Relaxed structures from a DFT study of the etch step (*O)3SiF + Cl2(g) → (*O)2SiClF + *OCl (Cl2 breaking the Si-O back bond) on α-quartz SiO2(10-10) with 7.6 vicinal silanols per nm²

They can include metastable forms, forms that only their symmetry keeps from distorting, and reference structures, such as a clean host or a free molecule. Many lattices were held, and may come from another functional. Learned potentials proposed many of the starting structures, and made any amorphous part.

A slab (2 Cl, 1 F, 19 H, 69 O and 30 Si atoms), relaxed in r2SCAN+rVV10 with the first 50 atoms held:
121
Lattice="11.1211 0 0 0.9374 11.7659 0 0 0 25" pbc="T T F"
O 2.27 1.44 6
O 9.13 3.794 6
O 4.869 6.147 6
O 11.729 8.5 6
O 7.468 10.853 6
H 9.507 0.821 6.15
H 1.326 1.627 6.058
H 5.245 3.174 6.15
H 8.186 3.98 6.058
H 0.985 5.527 6.15
H 3.925 6.333 6.058
H 7.845 7.88 6.15
H 10.785 8.686 6.058
H 3.584 10.234 6.15
H 6.524 11.04 6.058
O 10.154 1.363 6.607
O 5.893 3.716 6.607
O 1.633 6.069 6.607
O 8.493 8.422 6.607
O 4.232 10.776 6.607
Si 2.844 0.477 7.166
Si 9.704 2.83 7.166
Si 5.443 5.183 7.166
Si 1.182 7.536 7.166
Si 8.042 9.889 7.166
O 4.239 1.069 7.729
O 11.099 3.422 7.729
O 6.838 5.776 7.729
O 2.577 8.129 7.729
O 9.437 10.482 7.729
O 1.736 0.404 8.335
O 8.596 2.757 8.335
O 4.335 5.111 8.335
O 11.195 7.464 8.335
O 6.935 9.817 8.335
O 6.589 1.14 8.897
O 2.328 3.493 8.897
O 9.188 5.846 8.897
O 4.928 8.199 8.897
O 11.788 10.553 8.897
Si 5.005 1.33 9.123
Si 0.744 3.684 9.123
Si 7.604 6.037 9.123
Si 3.343 8.39 9.123
Si 10.203 10.743 9.123
Si 8.002 1.723 9.425
Si 3.741 4.076 9.425
Si 10.601 6.429 9.425
Si 6.34 8.782 9.425
Si 2.079 11.135 9.425
O 9.005 0.482 9.654
O 4.747 2.836 9.652
O 0.484 5.19 9.652
O 7.342 7.542 9.657
O 3.084 9.896 9.655
O 4.441 0.283 10.223
O 0.21 2.636 10.232
O 7.069 4.989 10.225
O 2.795 7.346 10.222
O 9.621 9.688 10.197
O 0.937 0.15 10.823
O 7.812 2.504 10.822
O 3.556 4.866 10.816
O 10.39 7.212 10.817
O 6.112 9.559 10.821
Si 0.694 1.642 11.413
Si 7.522 3.987 11.402
Si 3.218 6.333 11.403
Si 10.03 8.681 11.384
Si 5.815 11.038 11.399
O 2.087 2.181 12.036
O 8.873 4.539 12.107
O 4.548 6.903 12.14
O 11.34 9.266 12.125
O 7.166 11.587 12.086
O 6.293 3.906 12.44
O 1.958 6.222 12.402
O 8.764 8.551 12.379
O 10.647 1.585 12.523
O 4.6 10.934 12.47
O 9.582 11.708 13.074
O 4.387 2.283 13.322
O 2.59 9.317 13.253
Si 7.089 0.207 13.387
O 11.194 4.648 13.411
O 6.88 7 13.435
Si 2.789 2.527 13.461
Si 9.606 4.887 13.508
Si 5.285 7.212 13.545
Si 1.011 9.588 13.487
Si 4.027 9.949 13.605
Si 10.027 0.605 13.655
Si 5.82 2.95 13.66
Si 1.541 5.289 13.665
Si 8.348 7.65 13.66
O 6.879 1.739 13.831
O 2.603 4.092 13.804
O 9.393 6.447 13.863
O 5.054 8.768 13.931
O 11.971 11.13 13.916
O 7.516 11.015 14.628
O 2.118 1.706 14.669
O 9.022 3.956 14.714
O 4.73 6.225 14.715
O 11.644 8.597 14.692
H 2.316 0.78 14.84
H 8.154 9.476 14.925
F 3.884 10.824 14.927
O 9.769 1.348 15.048
H 9.544 2.298 15.031
O 5.933 3.789 15.039
H 8.088 4.043 14.97
O 1.719 6.166 15.017
H 3.795 6.275 14.985
H 1.281 7.042 15.024
O 8.533 8.568 14.988
H 10.719 8.646 14.984
H 5.479 4.657 15.061
H 7.32 11.464 15.457
Cl 6.538 8.072 16.825
Cl 4.784 7.847 17.759

A slab (2 Cl, 1 F, 19 H, 69 O and 30 Si atoms), relaxed in r2SCAN+rVV10 with the first 50 atoms held:
121
Lattice="11.1211 0 0 0.9374 11.7659 0 0 0 25" pbc="T T F"
O 2.27 1.44 6
O 9.13 3.794 6
O 4.869 6.147 6
O 11.729 8.5 6
O 7.468 10.853 6
H 9.507 0.821 6.15
H 1.326 1.627 6.058
H 5.245 3.174 6.15
H 8.186 3.98 6.058
H 0.985 5.527 6.15
H 3.925 6.333 6.058
H 7.845 7.88 6.15
H 10.785 8.686 6.058
H 3.584 10.234 6.15
H 6.524 11.04 6.058
O 10.154 1.363 6.607
O 5.893 3.716 6.607
O 1.633 6.069 6.607
O 8.493 8.422 6.607
O 4.232 10.776 6.607
Si 2.844 0.477 7.166
Si 9.704 2.83 7.166
Si 5.443 5.183 7.166
Si 1.182 7.536 7.166
Si 8.042 9.889 7.166
O 4.239 1.069 7.729
O 11.099 3.422 7.729
O 6.838 5.776 7.729
O 2.577 8.129 7.729
O 9.437 10.482 7.729
O 1.736 0.404 8.335
O 8.596 2.757 8.335
O 4.335 5.111 8.335
O 11.195 7.464 8.335
O 6.935 9.817 8.335
O 6.589 1.14 8.897
O 2.328 3.493 8.897
O 9.188 5.846 8.897
O 4.928 8.199 8.897
O 11.788 10.553 8.897
Si 5.005 1.33 9.123
Si 0.744 3.684 9.123
Si 7.604 6.037 9.123
Si 3.343 8.39 9.123
Si 10.203 10.743 9.123
Si 8.002 1.723 9.425
Si 3.741 4.076 9.425
Si 10.601 6.429 9.425
Si 6.34 8.782 9.425
Si 2.079 11.135 9.425
O 3.084 9.896 9.646
O 9.005 0.483 9.65
O 4.745 2.837 9.652
O 0.492 5.191 9.652
O 7.339 7.539 9.659
O 4.432 0.284 10.228
O 11.276 2.625 10.188
O 7.079 4.991 10.232
O 2.776 7.347 10.223
O 9.651 9.682 10.206
O 0.94 0.154 10.818
O 7.789 2.498 10.823
O 3.639 4.905 10.817
O 10.39 7.196 10.821
O 6.114 9.559 10.817
Si 0.699 1.658 11.36
Si 7.571 3.991 11.394
Si 3.226 6.355 11.401
Si 10.103 8.683 11.385
Si 5.744 11.019 11.421
O 2.115 2.294 11.845
O 8.969 4.507 12.034
O 11.472 9.206 12.06
O 7.075 11.571 12.147
O 4.5 7.069 12.17
O 2.011 6.132 12.43
O 8.856 8.585 12.411
O 4.499 10.821 12.426
O 10.733 1.614 12.54
O 6.41 3.986 12.514
O 8.65 0.044 12.893
O 4.428 2.368 13.143
Si 2.829 2.479 13.281
O 2.698 9.453 13.291
Si 7.121 0.195 13.353
O 11.192 4.683 13.475
Si 9.596 4.861 13.483
O 6.842 7.233 13.467
Si 1.095 9.561 13.457
Si 10.021 0.599 13.59
Si 5.851 2.949 13.633
Si 5.254 7.198 13.568
Si 1.571 5.226 13.705
Si 8.397 7.713 13.689
O 6.866 1.721 13.807
O 9.281 6.391 13.849
O 2.533 3.946 13.898
Si 3.967 10.351 13.923
O 11.85 11.063 13.872
O 2.202 1.273 14.166
O 4.898 8.752 14.313
O 11.725 8.486 14.597
F 5.219 11.207 14.624
O 8.991 3.897 14.651
O 4.696 6.142 14.657
O 7.832 10.99 14.653
H 8.071 4.005 14.938
H 3.744 6.182 14.91
H 10.814 8.559 14.93
O 9.771 1.318 15
H 9.483 2.249 14.981
O 1.855 6.124 15.031
H 1.43 7.014 15.02
O 8.701 8.551 15.034
H 8.433 9.502 14.996
H 6.918 11.03 14.98
H 2.283 1.207 15.123
O 5.87 3.712 15.063
H 5.424 4.578 15.084
Cl 2.986 10.555 15.822
Cl 5.636 8.716 15.866

A slab (2 Cl, 1 F, 19 H, 69 O and 30 Si atoms), relaxed in r2SCAN+rVV10 with the first 50 atoms held:
121
Lattice="11.1211 0 0 0.9374 11.7659 0 0 0 25" pbc="T T F"
O 2.27 1.44 6
O 9.13 3.794 6
O 4.869 6.147 6
O 11.729 8.5 6
O 7.468 10.853 6
H 9.507 0.821 6.15
H 1.326 1.627 6.058
H 5.245 3.174 6.15
H 8.186 3.98 6.058
H 0.985 5.527 6.15
H 3.925 6.333 6.058
H 7.845 7.88 6.15
H 10.785 8.686 6.058
H 3.584 10.234 6.15
H 6.524 11.04 6.058
O 10.154 1.363 6.607
O 5.893 3.716 6.607
O 1.633 6.069 6.607
O 8.493 8.422 6.607
O 4.232 10.776 6.607
Si 2.844 0.477 7.166
Si 9.704 2.83 7.166
Si 5.443 5.183 7.166
Si 1.182 7.536 7.166
Si 8.042 9.889 7.166
O 4.239 1.069 7.729
O 11.099 3.422 7.729
O 6.838 5.776 7.729
O 2.577 8.129 7.729
O 9.437 10.482 7.729
O 1.736 0.404 8.335
O 8.596 2.757 8.335
O 4.335 5.111 8.335
O 11.195 7.464 8.335
O 6.935 9.817 8.335
O 6.589 1.14 8.897
O 2.328 3.493 8.897
O 9.188 5.846 8.897
O 4.928 8.199 8.897
O 11.788 10.553 8.897
Si 5.005 1.33 9.123
Si 0.744 3.684 9.123
Si 7.604 6.037 9.123
Si 3.343 8.39 9.123
Si 10.203 10.743 9.123
Si 8.002 1.723 9.425
Si 3.741 4.076 9.425
Si 10.601 6.429 9.425
Si 6.34 8.782 9.425
Si 2.079 11.135 9.425
O 9.01 0.486 9.644
O 3.08 9.894 9.649
O 4.744 2.835 9.653
O 0.488 5.188 9.655
O 7.342 7.541 9.659
O 4.417 0.27 10.179
O 11.261 2.63 10.194
O 7.067 4.99 10.226
O 2.798 7.341 10.25
O 9.68 9.691 10.227
O 0.908 0.138 10.818
O 7.794 2.5 10.821
O 3.672 4.895 10.818
O 10.427 7.216 10.821
O 6.072 9.562 10.818
Si 0.697 1.645 11.338
Si 7.562 3.993 11.388
Si 3.268 6.339 11.426
Si 10.141 8.699 11.413
Si 5.766 11.049 11.391
O 2.16 2.247 11.749
O 8.959 4.518 12.018
O 7.148 11.598 12.018
O 11.5 9.238 12.116
O 4.522 7.062 12.195
O 8.885 8.604 12.429
O 4.562 11.078 12.437
O 6.409 3.965 12.516
O 2.084 5.999 12.473
O 10.843 1.601 12.611
O 8.672 0.136 12.804
O 4.45 2.33 13.117
Si 2.866 2.371 13.178
Si 7.14 0.184 13.275
O 2.703 9.847 13.307
O 11.18 4.62 13.441
Si 9.595 4.875 13.462
O 6.884 7.186 13.461
Si 1.116 9.648 13.511
Si 9.986 0.642 13.616
Si 5.872 2.924 13.638
Si 5.285 7.188 13.608
Si 1.573 5.091 13.719
Si 8.419 7.711 13.697
O 6.856 1.68 13.806
O 9.359 6.416 13.813
Si 3.848 10.895 13.924
O 2.344 0.949 13.989
O 2.396 3.695 13.956
O 11.686 11.062 14.029
O 4.856 8.639 14.357
O 7.866 10.923 14.525
O 8.948 3.944 14.637
O 4.758 6.003 14.601
O 0.798 8.469 14.609
F 5.271 11.22 14.688
H 1.913 1.02 14.866
H 8.035 4.08 14.935
H 3.842 6.08 14.937
H 6.964 10.947 14.886
O 9.723 1.413 14.992
H 9.413 2.339 14.954
H 1.53 6.881 15.022
H 11.024 8.485 14.986
H 8.474 9.462 15.023
O 5.872 3.662 15.071
H 5.456 4.55 15.073
O 1.863 5.956 15.061
O 8.725 8.511 15.062
Cl 5.551 8.615 15.918
Cl 2.971 10.787 15.936

A slab (2 Cl, 1 F, 19 H, 69 O and 30 Si atoms), relaxed in r2SCAN+rVV10 with the first 50 atoms held:
121
Lattice="11.1211 0 0 0.9374 11.7659 0 0 0 25" pbc="T T F"
O 2.27 1.44 6
O 9.13 3.794 6
O 4.869 6.147 6
O 11.729 8.5 6
O 7.468 10.853 6
H 9.507 0.821 6.15
H 1.326 1.627 6.058
H 5.245 3.174 6.15
H 8.186 3.98 6.058
H 0.985 5.527 6.15
H 3.925 6.333 6.058
H 7.845 7.88 6.15
H 10.785 8.686 6.058
H 3.584 10.234 6.15
H 6.524 11.04 6.058
O 10.154 1.363 6.607
O 5.893 3.716 6.607
O 1.633 6.069 6.607
O 8.493 8.422 6.607
O 4.232 10.776 6.607
Si 2.844 0.477 7.166
Si 9.704 2.83 7.166
Si 5.443 5.183 7.166
Si 1.182 7.536 7.166
Si 8.042 9.889 7.166
O 4.239 1.069 7.729
O 11.099 3.422 7.729
O 6.838 5.776 7.729
O 2.577 8.129 7.729
O 9.437 10.482 7.729
O 1.736 0.404 8.335
O 8.596 2.757 8.335
O 4.335 5.111 8.335
O 11.195 7.464 8.335
O 6.935 9.817 8.335
O 6.589 1.14 8.897
O 2.328 3.493 8.897
O 9.188 5.846 8.897
O 4.928 8.199 8.897
O 11.788 10.553 8.897
Si 5.005 1.33 9.123
Si 0.744 3.684 9.123
Si 7.604 6.037 9.123
Si 3.343 8.39 9.123
Si 10.203 10.743 9.123
Si 8.002 1.723 9.425
Si 3.741 4.076 9.425
Si 10.601 6.429 9.425
Si 6.34 8.782 9.425
Si 2.079 11.135 9.425
O 9.006 0.483 9.652
O 4.747 2.836 9.651
O 0.485 5.19 9.651
O 7.342 7.542 9.655
O 3.084 9.896 9.655
O 4.441 0.281 10.221
O 11.32 2.635 10.226
O 7.069 4.989 10.222
O 2.801 7.346 10.225
O 9.624 9.689 10.199
O 0.935 0.15 10.822
O 7.81 2.508 10.821
O 3.56 4.865 10.817
O 10.391 7.214 10.815
O 6.11 9.556 10.821
Si 0.681 1.641 11.407
Si 7.539 3.994 11.398
Si 3.218 6.331 11.405
Si 10.032 8.682 11.387
Si 5.822 11.038 11.396
O 2.071 2.193 12.022
O 8.899 4.546 12.084
O 11.348 9.262 12.124
O 7.178 11.588 12.07
O 4.539 6.893 12.162
O 1.951 6.217 12.395
O 8.767 8.554 12.381
O 10.636 1.578 12.519
O 6.322 3.938 12.455
O 4.614 10.929 12.477
O 9.583 11.691 13.084
O 4.394 2.285 13.244
O 2.602 9.315 13.252
Si 7.089 0.198 13.385
Si 2.799 2.527 13.434
O 11.204 4.644 13.419
O 6.886 6.994 13.429
Si 9.616 4.895 13.495
Si 1.021 9.585 13.485
Si 5.819 2.938 13.622
Si 5.296 7.206 13.554
Si 4.039 9.944 13.609
Si 10.026 0.596 13.656
Si 1.551 5.285 13.663
Si 8.35 7.659 13.668
O 6.891 1.744 13.793
O 2.619 4.091 13.796
O 9.401 6.452 13.855
O 11.98 11.127 13.912
O 5.061 8.76 13.952
O 7.5 11.031 14.631
O 2.158 1.7 14.652
O 9.022 3.953 14.689
O 4.754 6.229 14.746
O 11.657 8.594 14.692
H 2.386 0.782 14.835
F 3.894 10.821 14.93
O 9.776 1.345 15.048
H 9.544 2.292 15.023
O 5.873 3.751 15.032
H 8.094 4.05 14.953
H 5.429 4.628 15.049
O 1.743 6.165 15.011
H 3.808 6.265 14.982
H 1.3 7.04 15.02
O 8.513 8.555 15.002
H 10.734 8.65 14.992
H 8.12 9.454 14.977
H 7.181 11.506 15.409
Cl 5.229 1.705 16.71
Cl 4.81 0.011 17.704

A slab (2 Cl, 1 F, 19 H, 69 O and 30 Si atoms), relaxed in r2SCAN+rVV10 with the first 50 atoms held:
121
Lattice="11.1211 0 0 0.9374 11.7659 0 0 0 25" pbc="T T F"
O 2.27 1.44 6
O 9.13 3.794 6
O 4.869 6.147 6
O 11.729 8.5 6
O 7.468 10.853 6
H 9.507 0.821 6.15
H 1.326 1.627 6.058
H 5.245 3.174 6.15
H 8.186 3.98 6.058
H 0.985 5.527 6.15
H 3.925 6.333 6.058
H 7.845 7.88 6.15
H 10.785 8.686 6.058
H 3.584 10.234 6.15
H 6.524 11.04 6.058
O 10.154 1.363 6.607
O 5.893 3.716 6.607
O 1.633 6.069 6.607
O 8.493 8.422 6.607
O 4.232 10.776 6.607
Si 2.844 0.477 7.166
Si 9.704 2.83 7.166
Si 5.443 5.183 7.166
Si 1.182 7.536 7.166
Si 8.042 9.889 7.166
O 4.239 1.069 7.729
O 11.099 3.422 7.729
O 6.838 5.776 7.729
O 2.577 8.129 7.729
O 9.437 10.482 7.729
O 1.736 0.404 8.335
O 8.596 2.757 8.335
O 4.335 5.111 8.335
O 11.195 7.464 8.335
O 6.935 9.817 8.335
O 6.589 1.14 8.897
O 2.328 3.493 8.897
O 9.188 5.846 8.897
O 4.928 8.199 8.897
O 11.788 10.553 8.897
Si 5.005 1.33 9.123
Si 0.744 3.684 9.123
Si 7.604 6.037 9.123
Si 3.343 8.39 9.123
Si 10.203 10.743 9.123
Si 8.002 1.723 9.425
Si 3.741 4.076 9.425
Si 10.601 6.429 9.425
Si 6.34 8.782 9.425
Si 2.079 11.135 9.425
O 9.005 0.483 9.649
O 0.489 5.193 9.648
O 7.344 7.542 9.648
O 4.739 2.832 9.669
O 3.084 9.897 9.66
O 4.405 0.264 10.213
O 11.304 2.644 10.236
O 7.066 4.999 10.244
O 2.796 7.361 10.217
O 9.658 9.698 10.224
O 0.974 0.185 10.803
O 7.793 2.499 10.819
O 3.562 4.917 10.808
O 10.397 7.213 10.817
O 6.157 9.544 10.814
Si 0.686 1.659 11.427
Si 7.501 3.973 11.414
Si 3.181 6.371 11.419
Si 10.045 8.675 11.405
Si 5.841 11.016 11.371
O 2.028 2.335 12.045
O 7.178 11.66 11.974
O 8.868 4.497 12.11
O 4.46 6.997 12.242
O 11.344 9.22 12.207
O 1.858 6.365 12.349
O 8.749 8.538 12.364
O 10.653 1.486 12.544
O 6.278 3.872 12.467
O 4.782 10.712 12.552
O 9.53 11.698 13.047
F 1.84 0.188 13.294
Si 7.04 0.158 13.342
O 4.317 2.313 13.402
O 11.214 4.654 13.395
O 6.864 7.02 13.441
Si 2.745 2.735 13.451
Si 9.617 4.864 13.496
O 2.547 9.436 13.5
O 2.737 4.339 13.578
Si 1.523 5.393 13.608
Si 5.268 7.075 13.629
Si 0.914 9.533 13.631
Si 3.61 10.644 13.619
Si 9.95 0.571 13.687
Si 5.8 2.909 13.693
Si 8.357 7.642 13.654
O 6.807 1.663 13.832
O 9.387 6.424 13.823
O 11.714 11.02 14.133
O 4.94 8.539 14.394
O 7.489 10.885 14.514
O 9.041 3.952 14.717
O 4.779 5.935 14.675
O 1.98 2.314 14.809
O 11.561 8.477 14.776
H 8.094 3.984 14.944
H 3.841 5.943 14.938
H 6.642 11.059 14.948
H 1.709 1.415 14.996
O 9.729 1.385 15.044
H 9.521 2.34 14.998
O 1.727 6.17 15.01
O 8.619 8.519 14.991
H 10.62 8.504 15.038
H 8.225 9.419 14.979
O 6.033 3.691 15.092
H 5.581 4.559 15.144
H 1.26 7.028 15.103
Cl 4.206 11.162 15.504
Cl 5.576 8.448 15.97

A slab (2 Cl, 1 F, 19 H, 69 O and 30 Si atoms), relaxed in r2SCAN+rVV10 with the first 50 atoms held:
121
Lattice="11.1211 0 0 0.9374 11.7659 0 0 0 25" pbc="T T F"
O 2.27 1.44 6
O 9.13 3.794 6
O 4.869 6.147 6
O 11.729 8.5 6
O 7.468 10.853 6
H 9.507 0.821 6.15
H 1.326 1.627 6.058
H 5.245 3.174 6.15
H 8.186 3.98 6.058
H 0.985 5.527 6.15
H 3.925 6.333 6.058
H 7.845 7.88 6.15
H 10.785 8.686 6.058
H 3.584 10.234 6.15
H 6.524 11.04 6.058
O 10.154 1.363 6.607
O 5.893 3.716 6.607
O 1.633 6.069 6.607
O 8.493 8.422 6.607
O 4.232 10.776 6.607
Si 2.844 0.477 7.166
Si 9.704 2.83 7.166
Si 5.443 5.183 7.166
Si 1.182 7.536 7.166
Si 8.042 9.889 7.166
O 4.239 1.069 7.729
O 11.099 3.422 7.729
O 6.838 5.776 7.729
O 2.577 8.129 7.729
O 9.437 10.482 7.729
O 1.736 0.404 8.335
O 8.596 2.757 8.335
O 4.335 5.111 8.335
O 11.195 7.464 8.335
O 6.935 9.817 8.335
O 6.589 1.14 8.897
O 2.328 3.493 8.897
O 9.188 5.846 8.897
O 4.928 8.199 8.897
O 11.788 10.553 8.897
Si 5.005 1.33 9.123
Si 0.744 3.684 9.123
Si 7.604 6.037 9.123
Si 3.343 8.39 9.123
Si 10.203 10.743 9.123
Si 8.002 1.723 9.425
Si 3.741 4.076 9.425
Si 10.601 6.429 9.425
Si 6.34 8.782 9.425
Si 2.079 11.135 9.425
O 9.006 0.483 9.651
O 4.747 2.836 9.65
O 0.484 5.19 9.651
O 7.343 7.542 9.656
O 3.084 9.896 9.655
O 4.439 0.282 10.22
O 11.329 2.635 10.23
O 7.068 4.988 10.222
O 2.798 7.346 10.224
O 9.622 9.689 10.198
O 0.937 0.15 10.822
O 7.812 2.505 10.822
O 3.554 4.864 10.816
O 10.39 7.214 10.815
O 6.109 9.559 10.821
Si 0.695 1.643 11.411
Si 7.523 3.988 11.4
Si 3.213 6.33 11.404
Si 10.024 8.68 11.386
Si 5.807 11.037 11.397
O 2.088 2.186 12.029
O 8.876 4.542 12.1
O 11.328 9.262 12.139
O 7.153 11.585 12.092
O 4.54 6.889 12.154
O 6.294 3.909 12.437
O 1.946 6.221 12.395
O 8.75 8.547 12.372
O 10.651 1.587 12.523
O 4.583 10.936 12.459
O 9.578 11.719 13.056
O 4.386 2.29 13.315
O 2.58 9.32 13.265
Si 7.087 0.211 13.383
O 11.19 4.649 13.419
O 6.875 7.001 13.447
Si 2.788 2.533 13.455
Si 9.601 4.891 13.506
Si 1 9.59 13.499
Si 5.281 7.215 13.552
Si 4.019 9.954 13.6
Si 10.02 0.61 13.65
Si 5.818 2.955 13.656
Si 1.536 5.293 13.664
Si 8.343 7.654 13.662
O 6.876 1.743 13.829
O 2.601 4.098 13.801
O 9.393 6.452 13.858
O 5.051 8.776 13.916
O 11.959 11.133 13.921
O 7.525 11.022 14.632
O 2.117 1.711 14.663
O 9.007 3.96 14.707
O 4.731 6.244 14.74
O 11.636 8.604 14.71
H 2.322 0.786 14.833
H 8.158 9.48 14.925
F 3.888 10.835 14.92
O 9.755 1.355 15.042
H 9.525 2.304 15.022
O 5.931 3.795 15.035
H 8.071 4.044 14.956
O 1.722 6.174 15.012
H 3.792 6.288 14.996
H 1.279 7.048 15.024
O 8.536 8.572 14.988
H 10.706 8.642 14.99
H 5.476 4.662 15.06
H 7.335 11.474 15.46
Cl 6.369 8.369 16.847
Cl 4.487 8.382 17.51

A slab (2 Cl, 1 F, 19 H, 69 O and 30 Si atoms), relaxed in r2SCAN+rVV10 with the first 50 atoms held:
121
Lattice="11.1211 0 0 0.9374 11.7659 0 0 0 25" pbc="T T F"
O 2.27 1.44 6
O 9.13 3.794 6
O 4.869 6.147 6
O 11.729 8.5 6
O 7.468 10.853 6
H 9.507 0.821 6.15
H 1.326 1.627 6.058
H 5.245 3.174 6.15
H 8.186 3.98 6.058
H 0.985 5.527 6.15
H 3.925 6.333 6.058
H 7.845 7.88 6.15
H 10.785 8.686 6.058
H 3.584 10.234 6.15
H 6.524 11.04 6.058
O 10.154 1.363 6.607
O 5.893 3.716 6.607
O 1.633 6.069 6.607
O 8.493 8.422 6.607
O 4.232 10.776 6.607
Si 2.844 0.477 7.166
Si 9.704 2.83 7.166
Si 5.443 5.183 7.166
Si 1.182 7.536 7.166
Si 8.042 9.889 7.166
O 4.239 1.069 7.729
O 11.099 3.422 7.729
O 6.838 5.776 7.729
O 2.577 8.129 7.729
O 9.437 10.482 7.729
O 1.736 0.404 8.335
O 8.596 2.757 8.335
O 4.335 5.111 8.335
O 11.195 7.464 8.335
O 6.935 9.817 8.335
O 6.589 1.14 8.897
O 2.328 3.493 8.897
O 9.188 5.846 8.897
O 4.928 8.199 8.897
O 11.788 10.553 8.897
Si 5.005 1.33 9.123
Si 0.744 3.684 9.123
Si 7.604 6.037 9.123
Si 3.343 8.39 9.123
Si 10.203 10.743 9.123
Si 8.002 1.723 9.425
Si 3.741 4.076 9.425
Si 10.601 6.429 9.425
Si 6.34 8.782 9.425
Si 2.079 11.135 9.425
O 9.006 0.483 9.651
O 4.746 2.836 9.651
O 0.485 5.19 9.65
O 7.343 7.543 9.656
O 3.085 9.896 9.654
O 4.446 0.285 10.227
O 0.209 2.635 10.23
O 7.067 4.987 10.22
O 2.797 7.347 10.224
O 9.62 9.689 10.196
O 0.939 0.151 10.822
O 7.807 2.503 10.822
O 3.555 4.866 10.816
O 10.39 7.213 10.815
O 6.105 9.557 10.821
Si 0.696 1.643 11.41
Si 7.521 3.988 11.399
Si 3.205 6.329 11.405
Si 10.024 8.681 11.384
Si 5.803 11.033 11.403
O 2.09 2.186 12.029
O 8.875 4.539 12.097
O 11.333 9.267 12.128
O 7.144 11.565 12.119
O 4.521 6.893 12.169
O 6.29 3.915 12.434
O 1.932 6.216 12.386
O 8.754 8.548 12.372
O 10.654 1.585 12.524
O 4.57 10.929 12.457
O 9.579 11.717 13.056
O 4.387 2.291 13.316
O 2.578 9.303 13.272
Si 7.09 0.212 13.394
O 11.187 4.642 13.419
O 6.872 6.993 13.423
Si 2.79 2.537 13.453
Si 9.599 4.889 13.503
Si 0.997 9.583 13.495
Si 10.023 0.605 13.649
Si 5.283 7.217 13.555
Si 4.016 9.943 13.598
Si 5.82 2.958 13.653
Si 1.53 5.293 13.662
Si 8.337 7.652 13.659
O 6.885 1.752 13.816
O 2.603 4.103 13.798
O 9.389 6.45 13.853
O 5.067 8.783 13.925
O 11.965 11.128 13.917
O 2.12 1.718 14.664
O 9.005 3.955 14.703
O 11.615 8.598 14.697
O 7.528 11.052 14.665
H 2.315 0.789 14.823
O 4.749 6.258 14.761
F 3.873 10.828 14.92
O 9.757 1.349 15.042
H 9.528 2.298 15.019
O 5.932 3.795 15.033
H 8.07 4.041 14.954
O 1.714 6.174 15.008
H 3.808 6.294 15.013
H 1.271 7.048 15.026
O 8.503 8.555 14.99
H 10.685 8.641 14.977
H 8.112 9.455 14.951
H 5.481 4.665 15.06
H 7.479 11.519 15.505
Cl 3.392 8.741 16.948
Cl 3.284 7.031 17.957

A slab (2 Cl, 1 F, 19 H, 69 O and 30 Si atoms), relaxed in r2SCAN+rVV10 with the first 50 atoms held:
121
Lattice="11.1211 0 0 0.9374 11.7659 0 0 0 25" pbc="T T F"
O 2.27 1.44 6
O 9.13 3.794 6
O 4.869 6.147 6
O 11.729 8.5 6
O 7.468 10.853 6
H 9.507 0.821 6.15
H 1.326 1.627 6.058
H 5.245 3.174 6.15
H 8.186 3.98 6.058
H 0.985 5.527 6.15
H 3.925 6.333 6.058
H 7.845 7.88 6.15
H 10.785 8.686 6.058
H 3.584 10.234 6.15
H 6.524 11.04 6.058
O 10.154 1.363 6.607
O 5.893 3.716 6.607
O 1.633 6.069 6.607
O 8.493 8.422 6.607
O 4.232 10.776 6.607
Si 2.844 0.477 7.166
Si 9.704 2.83 7.166
Si 5.443 5.183 7.166
Si 1.182 7.536 7.166
Si 8.042 9.889 7.166
O 4.239 1.069 7.729
O 11.099 3.422 7.729
O 6.838 5.776 7.729
O 2.577 8.129 7.729
O 9.437 10.482 7.729
O 1.736 0.404 8.335
O 8.596 2.757 8.335
O 4.335 5.111 8.335
O 11.195 7.464 8.335
O 6.935 9.817 8.335
O 6.589 1.14 8.897
O 2.328 3.493 8.897
O 9.188 5.846 8.897
O 4.928 8.199 8.897
O 11.788 10.553 8.897
Si 5.005 1.33 9.123
Si 0.744 3.684 9.123
Si 7.604 6.037 9.123
Si 3.343 8.39 9.123
Si 10.203 10.743 9.123
Si 8.002 1.723 9.425
Si 3.741 4.076 9.425
Si 10.601 6.429 9.425
Si 6.34 8.782 9.425
Si 2.079 11.135 9.425
O 9.007 0.483 9.647
O 4.747 2.836 9.652
O 0.484 5.191 9.654
O 7.344 7.542 9.657
O 3.084 9.894 9.656
O 4.44 0.273 10.208
O 0.214 2.637 10.233
O 7.077 4.993 10.228
O 2.766 7.339 10.203
O 9.635 9.692 10.217
O 0.942 0.149 10.823
O 7.825 2.511 10.817
O 3.54 4.861 10.815
O 10.379 7.212 10.82
O 6.13 9.558 10.824
Si 0.702 1.643 11.413
Si 7.532 3.987 11.403
Si 3.188 6.329 11.382
Si 10.095 8.696 11.394
Si 5.888 11.06 11.383
O 2.099 2.181 12.03
O 7.269 11.63 11.974
O 8.888 4.536 12.11
O 4.521 6.917 12.094
O 11.455 9.259 12.058
O 6.3 3.914 12.435
O 1.947 6.216 12.404
O 10.653 1.587 12.52
O 8.903 8.603 12.495
O 4.719 10.974 12.507
O 9.629 11.662 13.111
O 6.908 6.95 13.248
O 2.705 9.335 13.17
O 4.417 2.277 13.301
Si 7.115 0.168 13.367
Si 2.822 2.512 13.449
O 11.206 4.639 13.437
Si 1.131 9.607 13.412
Si 9.614 4.853 13.521
Si 5.324 7.195 13.455
Si 5.863 2.913 13.638
Si 8.34 7.601 13.622
Si 4.133 9.954 13.594
Si 10.066 0.588 13.657
Si 1.559 5.273 13.672
O 6.941 1.726 13.752
O 2.623 4.079 13.799
O 9.384 6.415 13.897
O 5.143 8.744 13.899
O 0.93 11.13 13.871
O 11.781 8.605 14.627
O 7.415 11.074 14.571
O 2.162 1.68 14.655
O 9.033 3.914 14.718
O 4.843 6.21 14.663
H 7.716 10.16 14.717
H 2.424 0.775 14.856
H 8.082 3.933 14.93
F 3.933 10.777 14.938
O 5.999 3.744 15.026
H 5.563 4.62 15.029
O 1.756 6.158 15.019
H 3.916 6.253 14.956
H 1.347 7.047 14.989
O 8.244 8.52 14.98
O 9.866 1.314 15.068
H 9.6 2.252 15.063
H 10.974 8.832 15.102
H 7.713 8.185 15.711
Cl 3.877 8.229 17.143
Cl 5.635 9.149 17.245
